Calculated properties

## cubic C4Co3Nb [Pm-3m]
GGA-PBEsol results
DOS near E_F (about ±0.4 eV): 0.466 states/eV per atom
Hill shear modulus: 141.5 GPa
VRH Young's modulus: 368.0 GPa
maximum zone-centre vibrational frequency of the computational cell: 755.6 cm⁻¹
Poisson's ratio (Hill): 0.300
longitudinal sound velocity v_l (polycrystalline): 8.123 km s⁻¹